Task: estimate the r2SCAN with spin–orbit coupling result for electrons in sillimanite (Al2SiO5) (Pnma).
Answer: S at carrier concentration 1e+18 cm⁻³ and T = 600 K -475 μV/K, S at carrier concentration 1e+19 cm⁻³ and T = 600 K -280 μV/K and S at carrier concentration 1e+20 cm⁻³ and T = 600 K -111 μV/K

Q: What does HSE06 with spin–orbit coupling give for conduction-band electrons in Ca3P3N7 (No. 13)?
A: The S at carrier concentration 1e+18 cm⁻³ and T = 600 K is -691 μV/K, the S at carrier concentration 1e+19 cm⁻³ and T = 600 K is -493 μV/K, the S at carrier concentration 1e+20 cm⁻³ and T = 600 K is -302 μV/K and the S at carrier concentration 1e+21 cm⁻³ and T = 600 K is -137 μV/K.

Q: What does r2SCAN with spin–orbit coupling give for conduction-band electrons in K2OHBr (No. 11)?
A: The S at carrier concentration 1e+18 cm⁻³ and T = 600 K is -475 μV/K, the S at carrier concentration 1e+19 cm⁻³ and T = 600 K is -280 μV/K and the S at carrier concentration 1e+20 cm⁻³ and T = 600 K is -111 μV/K.

Q: What does r2SCAN with spin–orbit coupling give for conduction-band electrons in Ag3YSe3 (No. 148)?
A: The S at carrier concentration 1e+18 cm⁻³ and T = 600 K is -361 μV/K, the S at carrier concentration 1e+19 cm⁻³ and T = 600 K is -178 μV/K and the S at carrier concentration 1e+20 cm⁻³ and T = 600 K is -60 μV/K.

Task: estimate the HSE06 with spin–orbit coupling result for conduction-band electrons in ordered Hg0.5Cd0.5Te (No. 8).
Answer: S at carrier concentration 1e+18 cm⁻³ and T = 600 K -216 μV/K and S at carrier concentration 1e+19 cm⁻³ and T = 600 K -83 μV/K

Q: What does r2SCAN with spin–orbit coupling give for p-type carriers in SnCuDy (No. 194) (remark: The undoped crystal's own electrons and holes change the coefficient by 10 μV/K or more up to 10²¹ per cm³ at 300 K, up to 10²¹ at 600 K and up to 10²¹ at 900 K, and the second set's often at heavier doping and lower temperature too. Those values, of which some even have their sign reversed, hang on the overlap, and on giving electrons and holes the same relaxation time. r2SCAN can close a real gap. In the DFT code and without spin-orbit coupling, HSE06 gives these bands no gap)?
A: The S at carrier concentration 1e+18 cm⁻³ and T = 600 K is -7 μV/K, the S at carrier concentration 1e+19 cm⁻³ and T = 600 K is -7 μV/K, the S at carrier concentration 1e+20 cm⁻³ and T = 600 K is -7 μV/K and the S at carrier concentration 1e+21 cm⁻³ and T = 600 K is -7 μV/K.

Q: What does r2SCAN with spin–orbit coupling give for holes in SrZr2F10 (C2/c) (remark: The holes are so heavy that they may hop rather than move in bands, which the calculation assumes)?
A: The S at carrier concentration 1e+18 cm⁻³ and T = 600 K is 822 μV/K, the S at carrier concentration 1e+19 cm⁻³ and T = 600 K is 623 μV/K, the S at carrier concentration 1e+20 cm⁻³ and T = 600 K is 425 μV/K and the S at carrier concentration 1e+21 cm⁻³ and T = 600 K is 226 μV/K.

Task: estimate the r2SCAN with spin–orbit coupling result for p-type carriers in Ba2PCl (No. 166) (remark: The undoped crystal's own electrons and holes change the coefficient by 10 μV/K or more up to 10¹⁸ per cm³ at 900 K, and the second set's often at heavier doping and lower temperature too. Those values hang on the gap, and on giving electrons and holes the same relaxation time. r2SCAN usually makes a gap too narrow. HSE06 gives these bands a gap of 1.81 eV).
Answer: S at carrier concentration 1e+18 cm⁻³ and T = 600 K 826 μV/K, S at carrier concentration 1e+19 cm⁻³ and T = 600 K 628 μV/K, S at carrier concentration 1e+20 cm⁻³ and T = 600 K 430 μV/K and S at carrier concentration 1e+21 cm⁻³ and T = 600 K 235 μV/K